First-principles data

| crystal | system | functional | remark | nuclear quadrupole coupling constant C_Q of ⁷¹Ga [MHz] | η_Q |
|---|---|---|---|---|---|
| InGaZnO4 in a low-density amorphous state at 5.53 g/cm³ | Ga atom (bonded to 4 O; 3.28 Å from the defect) at an O vacancy holding two H (charge +2; as one H on metal and a hydroxyl; the missing O was bonded to 1 In, 1 Ga and 1 Zn; nearest metals Zn at 1.9 Å, In at 2.1 Å, Ga at 2.7 Å, Zn at 3.4 Å and Zn at 3.4 Å) | DFT-r2SCAN | such values missed their lab check; a learned potential made the glass | 16.3 | 0.87 |